When CdSnSiO5 (space group C2/c) (-2.4% strain along [001], no Poisson relaxation) is calculated with HSE06 hybrid DFT, the calculated bandgap energy is 4.34 eV.

When Sr2SnO2SeS (space group Cm) ((100) in-plane biaxial strain of +1%, no out-of-plane cell relaxation) is calculated with r2SCAN+SOC, the calculated bandgap energy is 2.49 eV.

When CH3Cl (space group Cmc21) (at 1.5 GPa) is calculated with HSE06+D3, the calculated bandgap energy is 7.30 eV.

When Cu2HgTiS4 (space group I-42m) is calculated with HSE06 hybrid DFT, the calculated bandgap energy is 1.27 eV.